Computed values

Within MACE-MPA-0 (machine-learned potential), hexagonal intermetallic ZrNi2Sn (P63/mmc, #194) (remark: without LO-TO splitting) is found to have a highest Γ-point phonon frequency of 230 cm⁻¹.

Within HSE06 hybrid DFT, Ti6AlPb (P-3m1) is found to have an average volume per atom of 17.3 A^3/atom.

TiNb2Mo (Fm-3m) was studied in rMS-RPBEl, where its electronic density of states near the Fermi level (within about 0.4 eV) equals 1.384 states/eV per atom.

Within r2SCAN meta-GGA, the (11-20) surface of SrHfB2C2 (P-3m1) (8.9 Å film) is found to have a work function Φ of 2.42 eV.

tetragonal intermetallic Ir8Cu (100) (I4/mmm, #139) (thickness t = 16.2 Å) was studied in HISS, where its work function Φ equals 4.68 eV.

tetragonal MgAg2I4 (magnesium silver iodide) (I-42m, #121) was studied in GGA-PBEsol, where its bulk modulus B_0 equals 14 GPa.

Within SCAN+rVV10, tetragonal ScMnCo2C (scandium manganese cobalt carbide) (P4/mmm, #123) is found to have an electronic density of states near the Fermi level (within about 0.4 eV) of 0.552 states/eV per atom, a spin polarization near E_F of -19.90 % and a largest local spin magnetic moment μ_spin of 1.860 Bohr magnetons.

The (311) surface of TaW (Fd-3m) (7.7 Å film) was studied in HSE06 hybrid DFT, where its electronic density of states near the Fermi level (within about 0.2 eV) equals 0.725 states/eV per atom.

Within GGA-PBEsol, the (010) surface of Bi2InS4I (C2/m) (9.8 Å film) is found to have an electron affinity χ of 4.25 eV.

Pb substituting for Mo (Pb_Mo) (8-fold site) in hexagonal Mo5Ge3C (P63/mcm, #193) (substituted fraction x = 1/20) was studied in r2SCAN meta-GGA, where its cell length a equals 7.452 Å, its lattice constant c equals 5.381 Å, its average bond length at the dopant site (8 nearest neighbors) equals 2.771 Å and its ΔV_atom/V_atom equals 2.496 %.

Within r2SCAN meta-GGA, orthorhombic intermetallic ScZr2In3 (100) (Cmmm, #65) (thickness t = 8.8 Å) is found to have an electronic density of states near the Fermi level (within about 0.2 eV) of 0.848 states/eV per atom.

A (10-10)-oriented surface of hexagonal TiNbGe (titanium niobium germanide) (P-62m, #189) (thickness t = 11.9 Å) was studied in GGA-PBEsol, where its surface energy equals 2.49 J m⁻².

Within TM, orthorhombic PbO2 (lead oxide) (Pnma, #62) (remark: doubtful: the average over energy may be far from the value at the Fermi level itself, and can even change the other way) is found to have an electronic density of states near the Fermi level (within about 0.4 eV) of 0.569 states/eV per atom.

Zr substituting for Ba (Zr_Ba) in tetragonal BaTa4O6 (barium tantalum oxide) (P4/mmm, #123) (substituted fraction x = 1/4) was studied in GAM (remark: doubtful: it includes the strain energy of another functional's geometry), where its substitutional energy equals 4.41 eV.

Within DFT-LDA, a (101)-oriented surface of tetragonal La3Ti2N6 (lanthanum titanium nitride) (I4/mmm, #139) (thickness t = 11.6 Å) is found to have a work function Φ of 4.37 eV.

Within rVV10, C substituting for N (C_N) (site 1 of 3) in monoclinic N5S5Cl (C2/c, #15) (substituted fraction x = 1/20) is found to have a substitutional energy of 1.91 eV.

Within r2SCAN+SOC, the (101) surface of SrRh2As2 (I4/mmm) (15.2 Å film) is found to have a work function Φ of 4.23 eV.

Within vdW-DF-cx, Rh substituting for Mg (Rh_Mg) (4-fold site) in trigonal Mg3Nb6O11 (magnesium niobium oxide) (P-3m1, #164) (substituted fraction x = 1/6) (remark: doubtful: it includes the strain energy of another functional's geometry) is found to have a substitutional energy of 6.69 eV.

scheelite LiYF4 (001) (thickness t = 8.0 Å) was studied in HISS, where its computed band gap equals 10.00 eV. Measurements on bulk LiYF4 (scheelite, I41/a) find a band gap of 10.0 eV.

monoclinic intermetallic Ni2MnFe (C2, #5) was studied in HSE06 hybrid DFT, where its electronic density of states near the Fermi level (within about 0.4 eV) equals 0.288 states/eV per atom, its spin polarization near E_F equals -21.78 % and its largest local spin magnetic moment μ_spin equals 3.757 Bohr magnetons.

Within HISS, tetragonal MgTl2SiTe4 (I-42m, #121) is found to have a computed minimum direct energy gap of 1.252 eV.

Within r2SCAN meta-GGA, Cd substituting for In (Cd_In) in tetragonal AgZn2InTe4 (silver zinc indium telluride) (I-42m, #121) (substituted fraction x = 1/4) (remark: doubtful) is found to have a total spin moment per cell of 0.492 Bohr magnetons and a largest local spin magnetic moment μ_spin of 0.049 Bohr magnetons.

Within HSE06 hybrid DFT, the (111) surface of Mn8N (Fm-3m) (8.2 Å film) (remark: doubtful: this k-mesh is coarse for a metal) is found to have a work function Φ of 4.49 eV.

Nb substituting for Sc (Nb_Sc) (site 1 of 3) in hexagonal Sc7P3 (scandium phosphide) (P63mc, #186) (substituted fraction x = 1/28) was studied in WC, where its electronic density of states near the Fermi level (within about 0.4 eV) equals 0.969 states/eV per atom.